DFT results

PBEsol (partly with r²SCAN force constants) + T-matrix and Boltzmann transport gives hydrogen substituting for phosphorus in zinc-blende BP in F-43m (charge +2, H relaxed off the site, no free-carrier scattering, 1e20 defects/cm³) (remark: the same calculation in r2SCAN missed its lab check on dopants that give free carriers; from a small supercell, whose images affect the defect strongly) a phonon thermal conductivity k_ph at 300 K for a Casimir length of 20 nm of 21.7 W m⁻¹ K⁻¹, a phonon thermal conductivity k_ph at 300 K for a Casimir length of 100 nm of 41.1 W m⁻¹ K⁻¹ and a phonon thermal conductivity k_ph at 300 K for a Casimir length of 1000 nm of 68.3 W m⁻¹ K⁻¹.
r²SCAN+rVV10 gives the reaction P-O + H2S → P-SH + H-O of one molecule with one P-O bond in phosphosilicate glass with one P to eight Si (modelled as Si32P4O74) (at one 1.58 Å bond picked for a low transition state, with the attacked P bonded to 4 O, and the leaving O to 1 P and 1 Si at an angle of 143° to the bond) (remark: this method missed its lab check on reaction energies; the glass is a bond-switching model) a ΔE_r with respect to the isolated gas molecule and the empty glass host (exothermic if < 0) of -0.08 eV.
GGA-PBEsol predicts that As diffusion along the Σ5 (310)[001] symmetric tilt grain boundary in fcc Rh (remark: the same calculation in r2SCAN missed its lab check) has a ΔE_sub of As relative to the most stable As state there of 0.00 eV, an energy of the As_Rh–v_Rh pair above the most favourable As configuration there of 1.11 eV and an energy penalty for As as an interstitial or interstitialcy relative to its most stable state there of 0.38 eV.
HSE06+D3(BJ)//r²SCAN+rVV10 predicts that a 6-atom Al cluster on the β-Si3N4(10-10) surface terminated by 4.5 NH2 and 4.5 NH per nm² (lowest form found, unreacted with the surface) (remark: the same calculation in r2SCAN+rVV10 missed its lab check) has an average binding energy per atom of the supported cluster, free-atom reference (positive = bound) of 2.53 eV and a reaction energy for dissociation into adsorbed fragments of 4 and 2 atoms of 1.64 eV.
LAK on r²SCAN geometries gives a Zn atom (bonded to 4 O; 3.92 Å from the defect) at interstitial H (charge +1; as a hydroxyl; nearest metals Zn at 2.3 Å, Zn at 2.3 Å, Zn at 2.5 Å, Zn at 2.6 Å and Zn at 2.6 Å) in amorphous Ga-Zn oxide (Ga:Zn = 1:5) (remark: such values missed their lab check; a learned potential made the glass) a ⁶⁷Zn quadrupole coupling constant (C_Q) of 26.7 MHz.
rev-vdW-DF2 predicts that a single Fe adatom on monolayer MoTe2 (unreacted with the surface) (remark: the same calculation in r2SCAN+rVV10 missed its lab check; an atom lies within the surface) has a binding energy relative to the free atom (positive = bound) of 3.71 eV.
HSE06-D3(BJ)//r²SCAN+rVV10 gives the etch step (*O)SiF3 + CF3(g) → *O• + SiF3(CF3)(g) (CF3• breaking the last Si-O back bond, from the Si side; once the site has reacted with 2 HF) on non-crystalline SiO2 with 4.1 F atoms per square nanometre (at a site where one Si atom starts bonded to F at 1.56, F at 1.57, F at 1.57, O at 1.60 Å, 1.45 nm² cell) (remark: not checked against measurements; one patch of a glass that a learned potential made; one site of one small amorphous model; other bonds change too; the surface is metastable, as it has a lower form) an energy change of reaction, separated reactants to products after desorption of 3.01 eV, an E(adsorbed products) − E(separated reactants) of 2.53 eV and a reaction energy of the product desorption step of 0.49 eV.
HSE06 ΔSCF on r²SCAN+rVV10 geometries gives a surface Si atom (bonded to Si and Ge, and to 2 O of the adsorbate; 2.8 Å below the adsorbate-free surface's top heavy atom; one of 2 alike) beside reacted O3 (split into 3 × O (on Si)) on bare Si0.5Ge0.5(100) slab with surface dimers buckled in a p(2 × 2) pattern (coverage 0.82 per nm²) (remark: one random arrangement of the alloy; other products may be lower) a BE(Si 2p3/2) relative to E_vac of the surface prior to adsorption (single-line experimental calibration) of 105.58 eV and a binding energy offset of the silicon 2p3/2 photoemission peak from the substrate's own peak of 1.36 eV.